Computed values

Within GGA-PBEsol, a neutral lanthanum-site vacancy in La₂Zn₄SnGe₃ in P4̄m2 (supercell size: 30 atoms, reference: pure elements) is found to have an E_f of 2.54 eV.